LDA run on MoSi2-type Au₂Al, (100) facet, 10.0-Å-thick slab finished: vacuum work function = 4.86 eV